DFT results

YAlCO [P6_3mc], (11-20) face, 3.4 Å thick layer by HSE => E_vac − E_CBM 1.75 eV
InSn2Te4 [I-42d] by PET-OMat-S (machine-learned potential) (remark: without LO-TO splitting) => top zone-centre optical mode 160 1/cm
Sc6Sn2N [Fm-3m] by BEEF-vdW => electronic density of states near the Fermi level (within about 0.4 eV) 1.111 states/eV per atom
ordered BeSiAs1.5P0.5 [C2] by HSE => mean atomic volume 18.3 Å³/atom